DFT results

According to DFT-r2SCAN, NaGdCl4 (No. 2) has a density of 3.47 g/cc, a decomposition energy (negative if stable) of -3 meV atom⁻¹ and an E_coh per atom of 4.15 eV atom⁻¹.